First-principles data

crystal  symmetry  case  functional  remark  result
wurtzite GaN alloyed with Sr and Ti at 25% and 25% of the cation sites, respectively  -  stress-free, one quasi-random Ga24Sr12Ti12N48 cell  DFT (PBEsol)  the same calculation in r2SCAN+rVV10 missed its lab check  in-plane optical dielectric constant (perpendicular to c) 6.97; extraordinary component of the high-frequency dielectric tensor, E ∥ c 6.94
a-Al<sub>2</sub>SiO<sub>5</sub>  -  one Kr atom  transition-state theory on rev-vdW-DF2 on r2SCAN+rVV10 geometries  not checked against measurements; a learned potential made the glass; uncertain by an order of magnitude or more; a real film may be far more permeable; in some cells one of the path's saddles is unconfirmed, so the barrier may be too low  base-10 logarithm of the dilute-gas permeability P in mol/(m s Pa) at 25 °C, median across 5 cells -78.2; base-10 logarithm of the dilute-gas permeability P in mol/(m s Pa) at 200 °C, median across 5 cells -54.7; base-10 logarithm of the dilute-gas permeability P in mol/(m s Pa) at 400 °C, median across 5 cells -42.8; base-10 logarithm of the dilute-gas permeability P in mol/(m s Pa) at 900 °C, median across 5 cells -30.7
a-GeS<sub>2</sub>  -  one HCl molecule, at one cell's bottleneck, in a ring of 12 Ge and 12 S atoms, centred 2.68 Å from the nearest atom of the undisturbed glass, closest contact H to S 2.26 Å  transition-state theory on r2SCAN+rVV10  not checked against measurements; a learned potential made the glass; for the intact gas, which may also react with the glass; the top is approximate, as no saddle converged; uncertain by an order of magnitude or more; a real film may be far more permeable  log10 permeability coefficient (mol m⁻¹ s⁻¹ Pa⁻¹) for that cell at 200 °C, dilute gas -15.8; log10 permeability coefficient (mol m⁻¹ s⁻¹ Pa⁻¹) for that cell at 400 °C, dilute gas -15.3
surface reaction CH<sub>3</sub>C(O)<sub>2</sub>CHC(CH<sub>2</sub>)O_ads → CH<sub>3</sub>C(O)<sub>2</sub>CHC(CH)O_ads + H_ads on single-crystal Rh(100)  -  -  harmonic transition-state theory on r2SCAN+rVV10//rev-vdW-DF2  the same calculation in rev-vdW-DF2 missed its lab check on barriers  200 °C forward rate constant, log10(k/s⁻¹) 5.6; 300 °C forward rate constant, log10(k/s⁻¹) 6.9; 400 °C forward rate constant, log10(k/s⁻¹) 7.9; log10 of the reverse rate constant in s⁻¹ at 300 °C, per site at unit coverages 7.9
B replacing Si at the coincidence-lattice interface between Si-terminated NiSi<sub>2</sub>(111) and Ta-terminated TaN(0001) in the WC structure  -  one solute atom per 0.88 nm², matched at 7:12 surface cells, rotated by 10.9°, TaN strained by -1% and -1%  RPBE  the same calculation in r2SCAN missed its lab check; an idealized interface, with no sites tried inside the TaN; the conductor would break within itself first  ΔW<sub>sep</sub> per solute atom (Rice-Wang), solute on the NiSi<sub>2</sub> fracture surface, negative for embrittlement 0.74 eV
H diffusion along the coincidence interface between Cu (111) and the Al-terminated (0001) face of α-Al<sub>2</sub>O<sub>3</sub>  -  matched at 13:4 surface cells, rotated by 13.9°, Al2O3 strained by -4.2% and -4.2%  r2SCAN meta-GGA  this method missed its lab check; an idealized interface; the cell's two interfaces act on each other across the thin layer  hydrogen interstitial migration energy in the [-101] direction 0.29 eV; hydrogen interstitial migration energy in the [1-21] direction 0.29 eV
amorphous Ga-Zn-O with Ga:Zn = 1:1  -  O atom (of a hydroxyl; neighbours Ga at 1.89 Å (which has 4 O), Zn at 2.01 Å (4 O), Zn at 2.25 Å (4 O); H at 1.011 Å; 1.01 Å from the defect) at interstitial H (charge +1; as a hydroxyl; nearest metals Ga at 2.3 Å, Zn at 2.4 Å, Zn at 2.5 Å, Ga at 2.7 Å and Ga at 2.8 Å), 1 eV broadening, energy scale calibrated to ZnO's measured peak  r2SCAN with a full core hole  not checked against measurements; a learned potential made the glass  cross-section at the top of the only O K-edge NEXAFS peak 1.61 Mb
HfZrO<sub>4</sub> (hafnium zirconium oxide)  No. 7  carbon–silicon defect pair (C<sub>O</sub>–Si<sub>Hf</sub>), polar orthorhombic phase, Hf and Zr in alternate (001) planes, charge +1, spin 1/2, on the O site with 2 Hf and 1 Zr at a mean 2.11 Å, about C1 symmetry, nucleus: O with 2 Zr at 2.02 to 2.16 Å and 1 Hf at 2.08 Å, 2.78 Å from the atom with the most spin  PBEsol on HSE06 geometries  -  isotropic ¹⁷O HFCC -8.18 MHz; anisotropic ¹⁷O hyperfine coupling constant b (A∥ = a + 2b) -4.09 MHz; ¹⁷O quadrupole coupling constant 1.28 MHz; atomic spin population (Voronoi partitioning) 0.028 electrons
unfunctionalized ZrN(100)  -  ordered monolayer of the phosphonic acid C12H27O3P (R-PO(OH)2 → RPO3H* + ½ H2, R = dodecyl), 4.77 molecules per nm², 1 per cell  rev-vdW-DF2  this kind of calculation missed its lab check  monolayer thickness (top atom of the uncoated surface to top atom of the molecules, excluding H) 16.9 angstrom
an O vacancy with added N near the interface of orthorhombic HfO2(100) on amorphous SiO2  -  0.3 Å into the orthorhombic HfO2 from interface 1  TASK  one site in one model; the defect moves or rebonds away from this site; includes a wider rearrangement of the stack; the same calculation in HSE06 missed its lab check  CTL (+5/0) relative to the o-HfO<sub>2</sub> VBM 1.49 eV; CTL (+5/-1) relative to the o-HfO<sub>2</sub> VBM 1.48 eV
gaseous SnCl3(NMe2)  -  name: trichloro(dimethylamido)tin  binary-encounter-Bethe (BEB) theory on Hartree-Fock orbitals with an ωB97M-V threshold  this method missed its lab check  total electron-impact ionization cross section at the peak 19.4 Å²
gaseous RuF2(CO)2  -  name: dicarbonyldifluororuthenium  binary-encounter-Bethe (BEB) theory on G0W0 levels//ωB97X-D3(BJ)  not checked against measurements; a ground state's spin is unsure  electron-impact ionization rate constant (Maxwellian EEDF, T<sub>e</sub> = 2 eV) 1.6e-16 m³/s; electron-impact ionization rate constant (Maxwellian EEDF, T<sub>e</sub> = 3 eV) 1.5e-15 m³/s; electron-impact ionization rate constant (Maxwellian EEDF, T<sub>e</sub> = 5 eV) 1.2e-14 m³/s; electron-impact ionization rate constant (Maxwellian EEDF, T<sub>e</sub> = 10 eV) 7.2e-14 m³/s